Relaxed structures from a DFT study of the reaction O-H* + ZrBr4 → O-ZrBr3* + HBr (first ligand exchange) on hydroxylated monoclinic ZrO2(-111), with 4.5 bridging OH per nm²

They can include metastable forms and reference structures, such as a clean host or a free molecule. Learned potentials proposed many of the starting structures, and made any amorphous part.

A slab (Br4H12O78Zr37), relaxed in r2SCAN+rVV10 with the first 45 atoms held:
131
Lattice="11.9703 0 0 -4.9808 11.1149 0 0 0 27.5" pbc="T T F"
H 0.136 2.003 6.001
H 6.455 5.707 6.001
H 0.808 9.414 6
H 7.439 2.711 6.131
H 1.79 6.416 6.131
H -3.862 10.115 6.135
O -0.314 2.757 6.399
O 6.005 6.461 6.4
O 0.357 10.167 6.4
O 7.946 3.331 6.665
O 2.297 7.037 6.664
O -3.355 10.739 6.665
O 10.665 0.424 7.316
O 5.014 4.129 7.315
O -0.636 7.834 7.316
O 4.149 0.677 7.63
O 8.146 0.699 7.563
Zr 9.684 2.355 7.648
O -1.501 4.382 7.631
O 2.496 4.404 7.561
Zr 4.033 6.059 7.648
O -3.155 8.109 7.562
O 4.819 8.087 7.63
Zr -1.617 9.764 7.647
Zr 3.741 2.632 8.046
Zr -1.91 6.337 8.046
Zr 4.411 10.042 8.046
Zr 6.226 0.108 8.101
Zr 0.575 3.813 8.1
Zr 6.894 7.518 8.101
O 1.751 2.014 8.175
O 8.07 5.719 8.178
O 2.42 9.424 8.178
Zr 0.501 0.4 8.405
Zr 6.821 4.106 8.405
Zr 1.17 7.811 8.405
O 5.89 2.14 8.743
O 0.24 5.845 8.743
O 6.559 9.55 8.743
O -0.659 2.231 9.026
O 5.661 5.936 9.027
O 0.01 9.641 9.027
O 8.57 3.07 9.241
O 2.919 6.775 9.241
O -2.731 10.48 9.241
O 3.796 3.024 9.99
O -1.845 6.716 9.99
O 4.482 10.473 9.975
O 6.677 0.217 10.311
O 1.047 3.891 10.321
O 7.352 7.597 10.303
O 0.245 0.316 10.545
O 6.573 4.032 10.54
O 0.907 7.726 10.551
Zr 6.212 9.44 10.85
Zr 5.55 2.053 10.853
Zr -0.083 5.73 10.853
O 4.241 0.465 11.002
O -1.402 4.167 10.986
O 4.898 7.886 10.954
Zr -0.25 2.323 11.15
Zr 6.031 6.05 11.167
Zr 2.963 7.277 11.245
Zr 0.375 9.771 11.175
Zr 8.63 3.578 11.258
Zr -2.679 10.966 11.271
O 4.093 5.448 11.422
O -1.55 9.119 11.437
O 9.77 1.747 11.485
Zr 8.424 0.177 11.554
Zr 2.792 3.844 11.623
Zr -2.879 7.551 11.568
O 1.82 1.857 11.906
O 8.105 5.583 11.894
O 2.421 9.341 11.852
O 7.317 2.014 12.103
O 1.663 5.689 12.11
O -4.016 9.373 12.082
O 4.563 2.904 12.446
O 5.132 10.253 12.441
O -1.124 6.552 12.467
O -0.115 2.977 13.123
O 6.165 6.699 13.149
O 0.435 10.325 13.237
O 3.327 7.441 13.34
O 9.025 3.707 13.442
O -2.308 10.966 13.378
O 8.128 0.142 13.695
O 2.456 3.744 13.75
O -3.174 7.485 13.69
O 0.154 0.259 13.903
Zr 7.848 5.532 14.05
Zr 2.207 9.221 13.994
Zr 1.623 1.689 14.09
O 6.591 3.911 14.074
O 0.907 7.614 14.151
Zr -3.63 9.506 14.245
Zr 7.849 2.141 14.275
Zr 2.13 5.841 14.271
Zr 4.618 3.396 14.418
Zr -1.066 7.008 14.406
Zr 5.238 10.787 14.371
O 4.199 5.359 14.529
Zr -1.14 3.643 14.634
Zr 4.975 7.347 14.713
O 6.47 9.039 14.845
O 3.537 1.692 14.882
O 9.824 1.725 14.915
O 0.22 5.27 14.881
Zr -0.712 10.832 14.888
O -1.579 8.943 15.008
O 3.995 9.223 15.039
O -2.297 5.447 15.12
O 6.056 1.661 15.305
O 0.446 2.574 15.713
O 6.657 6.319 15.696
O 1.092 9.874 15.661
O -3.012 10.983 15.721
O 3.048 6.874 15.959
O 7.895 3.085 16.324
H 0.948 3.025 16.399
H 6.471 5.696 16.412
H 2.626 7.574 16.469
H 1.549 10.126 16.479
H -3.159 11.047 16.668
H 8.653 3.221 16.902
Br 4.536 3.881 17.232
Zr 6.412 1.947 17.316
Br 8.217 0.063 17.634
Br 4.414 0.223 17.831
Br 7.152 3.046 19.515

A slab (Br4H12O78Zr37), relaxed in r2SCAN+rVV10 with the first 45 atoms held:
131
Lattice="11.9703 0 0 -4.9808 11.1149 0 0 0 27.5" pbc="T T F"
H 0.136 2.003 6.001
H 6.455 5.707 6.001
H 0.808 9.414 6
H 7.439 2.711 6.131
H 1.79 6.416 6.131
H -3.862 10.115 6.135
O -0.314 2.757 6.399
O 6.005 6.461 6.4
O 0.357 10.167 6.4
O 7.946 3.331 6.665
O 2.297 7.037 6.664
O -3.355 10.739 6.665
O 10.665 0.424 7.316
O 5.014 4.129 7.315
O -0.636 7.834 7.316
O 4.149 0.677 7.63
O 8.146 0.699 7.563
Zr 9.684 2.355 7.648
O -1.501 4.382 7.631
O 2.496 4.404 7.561
Zr 4.033 6.059 7.648
O -3.155 8.109 7.562
O 4.819 8.087 7.63
Zr -1.617 9.764 7.647
Zr 3.741 2.632 8.046
Zr -1.91 6.337 8.046
Zr 4.411 10.042 8.046
Zr 6.226 0.108 8.101
Zr 0.575 3.813 8.1
Zr 6.894 7.518 8.101
O 1.751 2.014 8.175
O 8.07 5.719 8.178
O 2.42 9.424 8.178
Zr 0.501 0.4 8.405
Zr 6.821 4.106 8.405
Zr 1.17 7.811 8.405
O 5.89 2.14 8.743
O 0.24 5.845 8.743
O 6.559 9.55 8.743
O -0.659 2.231 9.026
O 5.661 5.936 9.027
O 0.01 9.641 9.027
O 8.57 3.07 9.241
O 2.919 6.775 9.241
O -2.731 10.48 9.241
O 3.791 3.013 10.002
O -1.845 6.719 9.996
O 4.483 10.471 9.97
O 6.677 0.206 10.311
O 1.048 3.897 10.327
O 7.349 7.6 10.306
O 0.243 0.318 10.541
O 6.572 4.034 10.539
O 0.907 7.72 10.548
Zr 5.539 2.052 10.859
Zr -0.083 5.73 10.862
Zr 6.209 9.443 10.859
O 4.246 0.463 11.02
O -1.404 4.179 10.991
O 4.897 7.874 10.97
Zr 0.383 9.761 11.148
Zr -0.247 2.325 11.161
Zr 8.631 3.585 11.245
Zr 6.032 6.048 11.155
Zr 2.965 7.247 11.243
Zr -2.69 10.974 11.271
O 4.089 5.43 11.417
O -1.548 9.135 11.431
O 9.765 1.754 11.479
Zr 8.44 0.167 11.55
Zr -2.874 7.569 11.576
Zr 2.785 3.833 11.653
O 2.435 9.306 11.848
O 1.81 1.863 11.907
O 8.104 5.597 11.887
O 7.316 2.017 12.084
O 1.646 5.684 12.138
O -4.006 9.378 12.074
O 5.111 10.236 12.427
O 4.579 2.894 12.485
O -1.09 6.612 12.49
O -0.112 3.016 13.119
O 6.143 6.64 13.152
O 0.472 10.261 13.216
O 8.995 3.74 13.424
O 3.269 7.368 13.351
O -2.302 11.002 13.384
O 8.122 0.105 13.685
O -3.176 7.508 13.703
O 0.117 0.246 13.775
O 2.444 3.736 13.771
Zr 7.833 5.542 14.039
Zr 2.233 9.189 13.964
Zr 1.538 1.699 14.121
Zr 7.844 2.124 14.216
O 6.614 3.878 14.238
Zr 2.125 5.819 14.325
Zr -3.652 9.544 14.267
Zr -1.093 7.04 14.434
O 0.914 7.68 14.413
Zr 5.23 10.775 14.394
Zr 4.596 3.339 14.486
Zr -1.181 3.663 14.625
O 4.195 5.297 14.6
Zr 4.978 7.306 14.724
O 9.836 1.735 14.761
O 0.181 5.29 14.82
O 6.457 9.006 14.804
Zr -0.677 10.92 14.75
O 4.001 9.141 14.941
O 5.961 1.379 15.045
O 3.433 1.688 14.964
O -1.592 9.038 15.028
O -2.33 5.477 15.125
O 0.364 2.607 15.709
O 6.652 6.314 15.717
O 1.307 10.116 15.841
O -3.483 11.08 15.761
O 3.122 6.837 16.007
H 0.189 1.96 16.403
O 7.882 2.585 16.378
H 6.386 5.652 16.374
H 2.74 7.562 16.513
H 1.034 9.419 16.451
H -2.922 11.077 16.548
H 7.329 3.36 16.579
Zr 6.633 0.997 17.031
Br 5.064 3.508 17.26
Br 4.086 11.011 17.258
Br -0.828 11.078 17.624
Br 6.775 1.346 19.548

A slab (Br4H12O78Zr37), relaxed in r2SCAN+rVV10 with the first 45 atoms held:
131
Lattice="11.9703 0 0 -4.9808 11.1149 0 0 0 27.5" pbc="T T F"
H 0.136 2.003 6.001
H 6.455 5.707 6.001
H 0.808 9.414 6
H 7.439 2.711 6.131
H 1.79 6.416 6.131
H -3.862 10.115 6.135
O -0.314 2.757 6.399
O 6.005 6.461 6.4
O 0.357 10.167 6.4
O 7.946 3.331 6.665
O 2.297 7.037 6.664
O -3.355 10.739 6.665
O 10.665 0.424 7.316
O 5.014 4.129 7.315
O -0.636 7.834 7.316
O 4.149 0.677 7.63
O 8.146 0.699 7.563
Zr 9.684 2.355 7.648
O -1.501 4.382 7.631
O 2.496 4.404 7.561
Zr 4.033 6.059 7.648
O -3.155 8.109 7.562
O 4.819 8.087 7.63
Zr -1.617 9.764 7.647
Zr 3.741 2.632 8.046
Zr -1.91 6.337 8.046
Zr 4.411 10.042 8.046
Zr 6.226 0.108 8.101
Zr 0.575 3.813 8.1
Zr 6.894 7.518 8.101
O 1.751 2.014 8.175
O 8.07 5.719 8.178
O 2.42 9.424 8.178
Zr 0.501 0.4 8.405
Zr 6.821 4.106 8.405
Zr 1.17 7.811 8.405
O 5.89 2.14 8.743
O 0.24 5.845 8.743
O 6.559 9.55 8.743
O -0.659 2.231 9.026
O 5.661 5.936 9.027
O 0.01 9.641 9.027
O 8.57 3.07 9.241
O 2.919 6.775 9.241
O -2.731 10.48 9.241
O 3.789 2.996 9.987
O -1.85 6.721 9.998
O 4.468 10.428 9.974
O 6.667 0.198 10.306
O 1.034 3.885 10.331
O 7.361 7.601 10.315
O 0.251 0.313 10.545
O 6.565 4.027 10.544
O 0.905 7.724 10.542
Zr 5.557 2.034 10.84
Zr 6.233 9.436 10.837
Zr -0.099 5.741 10.868
O -1.4 4.171 11.021
O 4.917 7.877 11.009
O 4.243 0.46 11.066
Zr -0.279 2.33 11.179
Zr 6.041 6.048 11.167
Zr 2.968 7.262 11.247
Zr 0.394 9.744 11.161
Zr 8.622 3.565 11.258
Zr -2.68 10.942 11.286
O 9.742 1.736 11.403
O 4.086 5.429 11.4
O -1.553 9.135 11.436
Zr 8.422 0.171 11.556
Zr 2.772 3.864 11.584
Zr -2.862 7.561 11.6
O 2.449 9.294 11.847
O 1.792 1.826 11.93
O 8.111 5.593 11.896
O 7.302 2 12.09
O 1.654 5.703 12.101
O -4.007 9.396 12.107
O 4.54 2.907 12.423
O 5.204 10.325 12.401
O -1.098 6.604 12.487
O -0.231 2.813 13.2
O 6.101 6.52 13.177
O 0.437 10.203 13.207
O 8.987 3.649 13.381
O 3.335 7.369 13.371
O 8.093 0.051 13.649
O -2.316 10.963 13.567
O 2.421 3.752 13.675
O -3.127 7.515 13.722
Zr 7.823 5.484 14.033
Zr 2.227 9.169 14.002
Zr 1.506 1.769 14.06
O 0.912 7.588 14.217
O 0.241 0.166 14.31
Zr 7.803 2.1 14.305
O 6.593 3.875 14.256
Zr 2.097 5.79 14.305
Zr 5.217 10.675 14.339
Zr 4.579 3.294 14.355
Zr -3.65 9.453 14.356
Zr -1.034 6.962 14.475
O 6.396 8.872 14.646
O 5.829 1.513 14.731
O 4.17 5.229 14.721
O 9.825 1.525 14.761
Zr -1.351 3.553 14.789
O 0.161 5.208 14.806
Zr 4.952 7.254 14.771
Zr -0.498 11.087 14.787
O 3.317 1.778 15.083
O -2.324 5.455 15.066
O 3.982 9.178 15.116
O -1.668 8.962 15.38
O 1.197 10.011 15.63
O 6.664 6.284 15.682
O 0.373 2.586 15.751
O 8.683 3.155 16.013
O 3.011 6.825 15.986
H 0.852 3.023 16.461
H 8.269 3.891 16.48
H 7.15 6.571 16.479
H 2.529 7.486 16.496
H 1.189 9.691 16.538
O -3.705 9.786 16.521
H -4.462 10.097 17.026
Zr -2.069 8.954 17.499
Br 4.26 0.173 17.58
Br 0.135 7.485 17.58
Br 8.692 6.705 18.023
Br -2.94 9.806 19.75

A slab (Br4H12O78Zr37), relaxed in r2SCAN+rVV10 with the first 45 atoms held:
131
Lattice="11.9703 0 0 -4.9808 11.1149 0 0 0 27.5" pbc="T T F"
H 0.136 2.003 6.001
H 6.455 5.707 6.001
H 0.808 9.414 6
H 7.439 2.71 6.131
H 1.79 6.416 6.131
H -3.862 10.115 6.135
O -0.314 2.757 6.399
O 6.005 6.461 6.4
O 0.357 10.167 6.4
O 7.946 3.331 6.665
O 2.297 7.037 6.664
O -3.355 10.739 6.665
O 10.665 0.424 7.316
O 5.014 4.129 7.315
O -0.636 7.834 7.316
O 4.15 0.677 7.63
O 8.146 0.699 7.563
Zr 9.684 2.355 7.648
O -1.501 4.382 7.631
O 2.496 4.404 7.561
Zr 4.033 6.059 7.648
O -3.154 8.109 7.562
O 4.819 8.087 7.63
Zr -1.617 9.764 7.648
Zr 3.741 2.632 8.046
Zr -1.91 6.337 8.046
Zr 4.411 10.042 8.046
Zr 6.226 0.108 8.101
Zr 0.575 3.813 8.1
Zr 6.894 7.518 8.101
O 1.75 2.014 8.175
O 8.07 5.719 8.178
O 2.42 9.424 8.178
Zr 0.501 0.4 8.405
Zr 6.821 4.106 8.405
Zr 1.17 7.811 8.405
O 5.89 2.14 8.743
O 0.24 5.845 8.743
O 6.559 9.55 8.743
O -0.659 2.231 9.026
O 5.661 5.936 9.027
O 0.01 9.641 9.027
O 8.57 3.07 9.241
O 2.919 6.775 9.241
O -2.731 10.48 9.24
O 3.799 3.018 9.974
O -1.861 6.701 9.987
O 4.47 10.427 9.998
O 6.692 0.191 10.316
O 1.017 3.902 10.306
O 7.354 7.59 10.331
O 0.235 0.314 10.542
O 6.571 4.018 10.546
O 0.915 7.732 10.545
Zr 5.564 2.026 10.837
Zr -0.093 5.739 10.84
Zr 6.22 9.447 10.869
O 4.248 0.467 11.009
O 4.92 7.877 11.021
O -1.407 4.165 11.066
Zr -0.275 2.334 11.161
Zr 6.041 6.035 11.178
Zr 0.391 9.752 11.167
Zr -2.682 10.967 11.247
Zr 8.62 3.532 11.287
Zr 2.971 7.271 11.257
O 9.748 1.725 11.436
O 4.092 5.441 11.403
O -1.564 9.134 11.4
Zr 8.439 0.152 11.601
Zr 2.772 3.876 11.556
Zr -2.879 7.569 11.584
O 1.78 1.884 11.846
O 8.112 5.532 11.93
O 2.461 9.298 11.897
O 7.294 1.986 12.109
O 1.651 5.704 12.089
O -3.996 9.408 12.1
O 4.535 2.915 12.401
O -1.111 6.612 12.423
O 5.222 10.31 12.488
O -0.233 2.792 13.208
O 6.089 6.519 13.199
O 0.451 10.227 13.177
O 3.337 7.353 13.381
O -2.315 11.074 13.371
O 8.983 3.554 13.568
O 2.443 3.756 13.649
O 8.174 0.105 13.724
O -3.229 7.458 13.676
Zr 1.558 1.758 14.001
Zr 2.173 9.189 14.033
Zr 7.826 5.474 14.06
O 0.243 0.178 14.214
Zr 4.548 3.265 14.34
O 6.562 3.872 14.316
Zr 2.152 5.805 14.306
O 0.942 7.58 14.254
Zr -3.552 9.496 14.304
Zr 7.651 2.043 14.36
Zr -1.071 6.999 14.355
Zr 5.287 10.667 14.476
O 5.727 1.463 14.649
O 0.179 5.219 14.732
O -1.479 8.934 14.721
Zr -1.168 3.676 14.788
O 4.175 5.23 14.763
Zr 4.97 7.257 14.788
O 6.482 8.912 14.803
Zr -0.697 10.959 14.771
O 3.312 1.767 15.117
O -2.333 5.482 15.084
O 3.997 9.159 15.066
O 9.634 1.553 15.378
O 0.528 2.601 15.629
O 1.013 9.987 15.682
O 6.696 6.294 15.753
O 3.03 6.86 16.013
O -2.641 10.529 15.986
H 7.188 6.772 16.427
H 1.858 0.077 16.494
H 0.537 2.307 16.546
O 7.599 2.373 16.528
H 2.617 7.596 16.48
H 1.498 10.275 16.478
H 6.842 2.685 17.031
Zr 9.236 1.535 17.5
Br 11.424 0.05 17.561
Br -1.389 3.871 17.581
Br 3.026 10.411 18.025
Br 8.409 2.364 19.775

A slab (Br3H11O78Zr37), relaxed in r2SCAN+rVV10 with the first 45 atoms held:
129
Lattice="11.9703 0 0 -4.9808 11.1149 0 0 0 27.5" pbc="T T F"
H 0.136 2.003 6.001
H 6.455 5.707 6.001
H 0.808 9.414 6
H 7.439 2.711 6.131
H 1.79 6.416 6.131
H -3.862 10.115 6.135
O -0.314 2.757 6.399
O 6.005 6.461 6.4
O 0.357 10.167 6.4
O 7.946 3.331 6.665
O 2.297 7.037 6.664
O -3.355 10.739 6.665
O 10.665 0.424 7.316
O 5.014 4.129 7.315
O -0.636 7.834 7.316
O 4.149 0.677 7.63
O 8.146 0.699 7.563
Zr 9.684 2.355 7.648
O -1.501 4.382 7.631
O 2.496 4.404 7.561
Zr 4.033 6.059 7.648
O -3.155 8.109 7.562
O 4.819 8.087 7.63
Zr -1.617 9.764 7.647
Zr 3.741 2.632 8.046
Zr -1.91 6.337 8.046
Zr 4.411 10.042 8.046
Zr 6.226 0.108 8.101
Zr 0.575 3.813 8.1
Zr 6.894 7.518 8.101
O 1.751 2.014 8.175
O 8.07 5.719 8.178
O 2.42 9.424 8.178
Zr 0.501 0.4 8.405
Zr 6.821 4.106 8.405
Zr 1.17 7.811 8.405
O 5.89 2.14 8.743
O 0.24 5.845 8.743
O 6.559 9.55 8.743
O -0.659 2.231 9.026
O 5.661 5.936 9.027
O 0.01 9.641 9.027
O 8.57 3.07 9.241
O 2.919 6.775 9.241
O -2.731 10.48 9.241
O 3.788 2.986 9.994
O -1.851 6.722 9.991
O 4.457 10.416 9.98
O 6.67 0.196 10.31
O 1.036 3.882 10.333
O 7.354 7.594 10.311
O 0.25 0.315 10.542
O 6.568 4.024 10.546
O 0.909 7.725 10.541
Zr 5.557 2.031 10.844
Zr 6.23 9.437 10.841
Zr -0.097 5.739 10.865
O -1.399 4.172 11.031
O 4.92 7.879 11.044
O 4.247 0.459 11.081
Zr -0.279 2.328 11.17
Zr 6.042 6.042 11.169
Zr 0.398 9.741 11.154
Zr 8.62 3.564 11.257
Zr 2.968 7.256 11.251
Zr -2.685 10.938 11.291
O 9.73 1.744 11.384
O 4.08 5.425 11.389
O -1.548 9.136 11.433
Zr 8.426 0.174 11.57
Zr 2.774 3.858 11.593
Zr -2.862 7.564 11.593
O 1.788 1.826 11.932
O 8.112 5.594 11.902
O 2.449 9.287 11.869
O 7.295 1.997 12.108
O 1.657 5.701 12.102
O -4.01 9.39 12.088
O 4.564 2.92 12.44
O 5.233 10.394 12.401
O -1.097 6.612 12.46
O -0.24 2.758 13.195
O 6.069 6.438 13.186
O 0.439 10.202 13.206
O 8.97 3.642 13.387
O 3.327 7.36 13.386
O -2.379 10.965 13.54
O 8.087 0.036 13.668
O 2.424 3.741 13.684
O -3.119 7.501 13.719
Zr 7.809 5.484 14.037
Zr 2.216 9.164 14.023
Zr 1.491 1.754 14.063
O 0.906 7.589 14.241
Zr 7.8 2.09 14.324
Zr 2.084 5.775 14.313
Zr 4.585 3.28 14.378
O 6.599 3.881 14.355
O 6.332 8.822 14.447
Zr -3.675 9.411 14.394
Zr 5.219 10.651 14.357
Zr -1.043 6.95 14.452
O 0.266 0.132 14.567
O 0.131 5.171 14.672
O 5.846 1.497 14.803
O 9.823 1.511 14.768
Zr -1.363 3.553 14.774
O 4.167 5.216 14.771
Zr 4.937 7.239 14.774
Zr -0.532 11.047 14.751
O 3.326 1.744 15.043
O -2.352 5.453 15.073
O -1.52 9.077 15.239
O 3.963 9.185 15.157
O 6.723 6.393 15.737
O 1.148 9.978 15.705
O 0.374 2.646 15.754
O 8.709 3.132 16.036
O 2.951 6.826 15.997
H 7.217 7.086 16.207
H 0.212 1.984 16.434
O -3.801 8.932 16.437
H 8.274 3.879 16.462
H 2.466 7.522 16.457
H 1.589 10.376 16.46
Zr -2.138 8.947 17.31
Br -0.567 6.861 17.373
Br 3.861 0.205 17.627
Br -2.895 8.661 19.724

A slab (Br3H11O78Zr37), relaxed in r2SCAN+rVV10 with the first 45 atoms held:
129
Lattice="11.9703 0 0 -4.9808 11.1149 0 0 0 27.5" pbc="T T F"
H 0.136 2.003 6.001
H 6.455 5.707 6.001
H 0.808 9.414 6
H 7.439 2.711 6.131
H 1.79 6.416 6.131
H -3.862 10.115 6.135
O -0.314 2.757 6.399
O 6.005 6.461 6.4
O 0.357 10.167 6.4
O 7.946 3.331 6.665
O 2.297 7.037 6.664
O -3.355 10.739 6.665
O 10.665 0.424 7.316
O 5.014 4.129 7.315
O -0.636 7.834 7.316
O 4.149 0.677 7.63
O 8.146 0.699 7.563
Zr 9.684 2.355 7.648
O -1.501 4.382 7.631
O 2.496 4.404 7.561
Zr 4.033 6.059 7.648
O -3.155 8.109 7.562
O 4.819 8.087 7.63
Zr -1.617 9.764 7.647
Zr 3.741 2.632 8.046
Zr -1.91 6.337 8.046
Zr 4.411 10.042 8.046
Zr 6.226 0.108 8.101
Zr 0.575 3.813 8.1
Zr 6.894 7.518 8.101
O 1.751 2.014 8.175
O 8.07 5.719 8.178
O 2.42 9.424 8.178
Zr 0.501 0.4 8.405
Zr 6.821 4.106 8.405
Zr 1.17 7.811 8.405
O 5.89 2.14 8.743
O 0.24 5.845 8.743
O 6.559 9.55 8.743
O -0.659 2.231 9.026
O 5.661 5.936 9.027
O 0.01 9.641 9.027
O 8.57 3.07 9.241
O 2.919 6.775 9.241
O -2.731 10.48 9.241
O 3.784 3.017 9.975
O -1.852 6.7 9.992
O 4.475 10.446 9.984
O 6.684 0.183 10.309
O 1.023 3.899 10.315
O 7.354 7.59 10.324
O 0.241 0.319 10.542
O 6.572 4.03 10.54
O 0.915 7.729 10.545
Zr 5.56 2.034 10.831
Zr -0.09 5.737 10.853
Zr 6.217 9.441 10.858
O 4.253 0.468 11.027
O 4.911 7.873 10.99
O -1.4 4.165 11.057
Zr -0.262 2.327 11.175
Zr 6.035 6.038 11.173
Zr 0.391 9.748 11.162
Zr 8.627 3.543 11.278
Zr 2.97 7.269 11.257
Zr -2.682 10.982 11.252
O 4.082 5.448 11.415
O -1.563 9.138 11.404
O 9.769 1.726 11.472
Zr 8.436 0.153 11.584
Zr 2.76 3.867 11.581
Zr -2.869 7.567 11.572
O 1.781 1.877 11.898
O 8.116 5.547 11.92
O 2.448 9.303 11.898
O 7.306 1.999 12.056
O 1.648 5.705 12.115
O -3.989 9.405 12.081
O 4.535 2.953 12.379
O 5.164 10.245 12.447
O -1.09 6.622 12.453
O -0.189 2.888 13.21
O 6.109 6.562 13.183
O 0.426 10.165 13.199
O 3.328 7.376 13.392
O -2.287 11.061 13.379
O 8.989 3.595 13.54
O 8.174 0.108 13.711
O 2.441 3.749 13.69
O -3.197 7.478 13.669
O 0.169 0.209 13.98
Zr 7.841 5.503 14.048
Zr 2.186 9.202 14.041
Zr 1.567 1.716 14.108
Zr 7.636 2.078 14.324
Zr 4.563 3.285 14.319
O 6.57 3.913 14.289
Zr 2.151 5.809 14.325
O 0.941 7.603 14.315
Zr -3.588 9.503 14.251
O 5.715 1.445 14.444
Zr -1.072 7.038 14.395
Zr 5.279 10.67 14.423
Zr -1.156 3.687 14.741
O 6.477 8.917 14.714
Zr -0.667 10.987 14.744
O 0.193 5.237 14.811
O 4.184 5.255 14.757
Zr 4.966 7.273 14.773
O -1.536 8.962 14.9
O 3.386 1.803 15.121
O -2.314 5.485 15.093
O 3.983 9.178 15.105
O 9.716 1.591 15.246
O 0.445 2.567 15.713
O 6.703 6.343 15.74
O 1.071 10.07 15.725
O -2.933 10.892 15.779
O 3.044 6.856 16.032
O 7.523 2.286 16.375
H 6.571 5.699 16.444
H 0.317 2.033 16.506
H 2.612 7.595 16.475
H 1.506 10.404 16.524
H -3.281 10.93 16.674
Zr 9.06 1.613 17.202
Br 6.087 10.874 17.347
Br 10.259 3.788 17.86
Br 2.698 11.097 18.669

A slab (Br3H11O78Zr37), relaxed in r2SCAN+rVV10 with the first 45 atoms held:
129
Lattice="11.9703 0 0 -4.9808 11.1149 0 0 0 27.5" pbc="T T F"
H 0.136 2.003 6.001
H 6.455 5.707 6.001
H 0.808 9.414 6
H 7.439 2.711 6.131
H 1.79 6.416 6.131
H -3.862 10.115 6.135
O -0.314 2.757 6.399
O 6.005 6.461 6.4
O 0.357 10.167 6.4
O 7.946 3.331 6.665
O 2.297 7.037 6.664
O -3.355 10.739 6.665
O 10.665 0.424 7.316
O 5.014 4.129 7.315
O -0.636 7.834 7.316
O 4.149 0.677 7.63
O 8.146 0.699 7.563
Zr 9.684 2.355 7.648
O -1.501 4.382 7.631
O 2.496 4.404 7.561
Zr 4.033 6.059 7.648
O -3.155 8.109 7.562
O 4.819 8.087 7.63
Zr -1.617 9.764 7.647
Zr 3.741 2.632 8.046
Zr -1.91 6.337 8.046
Zr 4.411 10.042 8.046
Zr 6.226 0.108 8.101
Zr 0.575 3.813 8.1
Zr 6.894 7.518 8.101
O 1.751 2.014 8.175
O 8.07 5.719 8.178
O 2.42 9.424 8.178
Zr 0.501 0.4 8.405
Zr 6.821 4.106 8.405
Zr 1.17 7.811 8.405
O 5.89 2.14 8.743
O 0.24 5.845 8.743
O 6.559 9.55 8.743
O -0.659 2.231 9.026
O 5.661 5.936 9.027
O 0.01 9.641 9.027
O 8.57 3.07 9.241
O 2.919 6.775 9.241
O -2.731 10.48 9.241
O 3.79 3.017 9.973
O -1.857 6.702 9.99
O 4.471 10.432 9.993
O 6.685 0.182 10.313
O 1.02 3.902 10.306
O 7.355 7.59 10.33
O 0.238 0.315 10.54
O 6.568 4.023 10.543
O 0.917 7.732 10.546
Zr 5.559 2.028 10.836
Zr -0.09 5.739 10.842
Zr 6.222 9.445 10.865
O 4.249 0.464 11.025
O 4.918 7.876 11.013
O -1.404 4.165 11.059
Zr -0.275 2.332 11.152
Zr 6.04 6.036 11.178
Zr 0.393 9.751 11.174
Zr 8.619 3.536 11.281
Zr 2.972 7.274 11.258
Zr -2.68 10.966 11.25
O 9.758 1.728 11.448
O 4.086 5.446 11.405
O -1.563 9.132 11.403
Zr 8.44 0.151 11.599
Zr 2.771 3.877 11.562
Zr -2.876 7.565 11.583
O 1.77 1.88 11.867
O 8.115 5.54 11.921
O 2.46 9.301 11.902
O 7.3 1.986 12.065
O 1.65 5.708 12.102
O -3.989 9.407 12.097
O 4.516 2.924 12.393
O -1.099 6.607 12.436
O 5.216 10.296 12.47
O -0.223 2.832 13.208
O 6.092 6.523 13.194
O 0.441 10.181 13.2
O 3.333 7.37 13.39
O -2.303 11.077 13.382
O 8.981 3.576 13.548
O 8.171 0.1 13.723
O 2.436 3.752 13.664
O -3.213 7.452 13.678
Zr 1.558 1.76 14.021
Zr 2.178 9.199 14.046
Zr 7.825 5.473 14.052
O 0.249 0.181 14.188
O 6.54 3.884 14.232
Zr 7.616 2.062 14.338
Zr 4.539 3.263 14.339
Zr 2.154 5.809 14.312
O 0.947 7.587 14.305
Zr -3.549 9.49 14.298
Zr -1.067 6.999 14.37
O 5.68 1.443 14.516
Zr 5.298 10.646 14.461
O 4.173 5.237 14.745
O 6.483 8.889 14.735
Zr -1.173 3.674 14.752
O 0.183 5.22 14.771
Zr 4.97 7.257 14.786
O -1.478 8.932 14.758
Zr -0.698 10.963 14.781
O 3.294 1.77 15.148
O -2.328 5.467 15.108
O 3.988 9.164 15.106
O 9.731 1.571 15.248
O 0.475 2.603 15.672
O 6.695 6.285 15.74
O 1.062 10.044 15.733
O 3.042 6.843 16.028
O -2.684 10.525 15.995
O 7.559 2.302 16.376
H 1.793 0.068 16.487
H 7.171 6.676 16.478
H 2.614 7.584 16.472
H 1.492 10.382 16.534
H 0.568 2.396 16.605
Zr 9.091 1.604 17.202
Br 6.074 10.834 17.362
Br -1.64 3.779 17.835
Br 7.664 0.001 18.659
